Calculations on SiF₂CH₃ on Si-terminated tetragonal MoSi₂(112) with 14.5 preadsorbed F atoms per nm² (lateral cell area: 1.24 nm²) with RPBE//rev-vdW-DF2 (remark: the same calculation in rev-vdW-DF2 missed its lab check on clean surfaces; the surface itself rearranges; the layer rearranges into a higher form than its reference, and a lower one may exist; an adsorbed state may be short-lived; the layer has a lower arrangement that the search missed; may include a further rebuilding of the surface) yield a formation energy (against CH4(g), SiH4(g), HF(g) and H2(g)) of -0.65 eV and a change in adsorption energy from the clean surface (positive if weaker) of 1.82 eV. Calculations on H interstitial (H_i) near the interface, nitrided SiO₂ on 4H-SiC polar faces (1.0 Å into the amorphous SiO2 from interface 2, the C face, (000-1), of 4H-SiC against nitrided SiO2, bonded to 1 O at charge +1, bonded to 1 O at charge -1, Fermi level at the VBM of 4H-SiC, against H2 molecules) with HISS (remark: one site in one model; the H stays a proton, with its electrons on the stack's own atoms; not checked against measurements) yield a formation energy (charge 0) of -0.38 eV and a formation energy (charge -1) of 1.45 eV. Calculations on N on O's site in amorphous In-Ga-Zn oxide (In:Ga:Zn = 3:1:2) (at an O site originally bonded to Ga at 1.85 Å, Zn at 2.02 Å, Zn at 2.05 Å, In at 2.11 Å, Fermi level at the conduction band minimum, against ½N2 and ½O2) with HSE (remark: a learned potential made the glass; not checked against measurements, and a related check on crystals missed; one site in one model; includes a lasting rearrangement of the glass) yield a formation energy (charge +1) of 5.03 eV. Calculations on adsorbed cyclic CCCH₂CHCHCCHCH on the IrAl(110) surface exposing both Al and Ir with r²SCAN+rVV10//rev-vdW-DF2 (remark: the same calculation in rev-vdW-DF2 missed its lab check) yield a formation energy (against CH4(g) and H2(g)) of 10.08 eV. With r²SCAN+rVV10//rev-vdW-DF2, we obtain for O(ads) on Ru(101̄5) predosed with O to 14.8 atoms per nm² (lateral cell area: 1.35 nm²) (remark: the same calculation in rev-vdW-DF2 missed its lab check on clean surfaces; the layer rearranges into a higher form than its reference, and a lower one may exist; the search may have missed a lower arrangement of the layer) a formation energy (against H2O(g) and H2(g)) of 1.83 eV and a change in adsorption energy from the clean surface (positive if weaker) of 2.66 eV. With RPBE//rev-vdW-DF2, we obtain for NH2 adsorbed on Rh(111) precovered with 9.9 O per nm² (1.01 nm² cell) (remark: the same calculation in rev-vdW-DF2 missed its lab check on clean surfaces; the layer rearranges into a higher form than its reference, and a lower one may exist; the search may have missed a lower arrangement of the layer) a formation energy (against NH3(g) and H2(g)) of 0.92 eV and a change in adsorption energy from the clean surface (positive if weaker) of 0.84 eV. Calculations on atomic N adsorbed on N-terminated ε-TaN(10-11) with optB88-vdW//rev-vdW-DF2 (remark: the same calculation in rev-vdW-DF2 missed its lab check) yield a formation energy (against NH3(g) and H2(g)) of -0.85 eV. Calculations on interstitial F in amorphous In-Ga-Zn-O with an In:Ga:Zn atomic ratio of 1:4:1 (site occupied as fluoride at defect charge -1, F sitting 1.98 and 2.32 Å from two Ga cations and 2.20 Å from one In, electron chemical potential at the CBM, ½F₂ reference state) with HSE06 (relaxed in HSE06) (remark: a learned potential made the glass; not checked against measurements; one site in one model; includes a lasting rearrangement of the glass) yield a formation energy (charge -1) of -3.67 eV.